First-principles data

1. gaseous MoH(CO)⁻, quintet, anion of: carbonylhydridomolybdenum: B2GP-PLYP-D3(BJ)//ωB97X-D3(BJ) (remark: the singlet is spin-contaminated, so the true gap may differ much; a ground state's spin is unsure; spin-contaminated) ΔE_elec(singlet − quintet) -0.09 eV
2. zinc blende GaN with Yb on 8.33% of the cation sites, stress-free, one quasi-random Ga44Yb4N48 cell: HSE06 on r²SCAN+rVV10 geometries (remark: not checked against measurements; 4f levels left out) VBM relative to wurtzite, aligned at the anions -0.02 eV, lowest unoccupied level relative to that of the wurtzite phase, aligned at the anions -0.16 eV
3. gas-phase reaction Ru(EtCp)2 + H2 → Ru(EtCp)H + EtCpH: PBE0-D3(BJ) (remark: not checked against measurements; the saddle lies below the separated products; oxidative addition wasn't searched) enthalpy of activation at 298 K (one step, relative to separated reactants) 268.7 kJ mol⁻¹, ΔS_act at 298 K, 1 bar (one step, reactants at infinite separation) -98 J/(mol K)
4. zincblende AlAs in F-43m, Al-site C, neutral, 1 unpaired electron, 1e20 defects/cm³: PBEsol (partly with r²SCAN force constants) + T-matrix and Boltzmann transport (remark: the same calculation in r2SCAN missed its lab check; leaves out scattering by the defect's spin or reorientation; the change in the bonds probably reaches beyond the atoms calculated; from a small supercell, whose images affect the defect strongly) LTC at 300 K with a 20 nm boundary MFP 6.64 W/mK, LTC at 300 K with a 100 nm boundary MFP 14.8 W/mK, LTC at 300 K with a 1000 nm boundary MFP 29.8 W/mK